DFT results

Calculations on CrOBr in Pmmn with r2SCAN+U+rVV10 and HSE06 yield a highest LO frequency of the IR-active modes of 679 cm^-1.
Calculations on free carriers (electrons) in Sr-In-Pb compound Sr₃In₄Pb in Cmcm with HSE06+SOC yield a Seebeck coefficient at 300 K and a carrier concentration of 1e+18 cm⁻³ of 2 μV/K, a Seebeck coefficient at 300 K and a carrier concentration of 1e+19 cm⁻³ of 2 μV/K, a Seebeck coefficient at 300 K and a carrier concentration of 1e+20 cm⁻³ of 2 μV/K and a Seebeck coefficient at 300 K and a carrier concentration of 1e+21 cm⁻³ of -11 μV/K.
Calculations on ZnInON in Pmc2₁ (at 600 K) with r2SCAN meta-GGA yield a third- to second-order force ratio F_3/F_2 in percent at classical thermal displacements of 28, a four-phonon scattering as a percentage of all scattering of heat-carrying phonons of 15 and a coherence contribution to lattice thermal conductivity in percent of 2.
Calculations on the calcium yttrium arsenide Ca₃YAs₃ in P2₁3 (at 600 K) with r2SCAN meta-GGA yield a third- to second-order force ratio F_3/F_2 in percent at classical thermal displacements of 23, a four-phonon scattering as a percentage of all scattering of heat-carrying phonons of 14 and a coherence contribution to lattice thermal conductivity in percent of 31.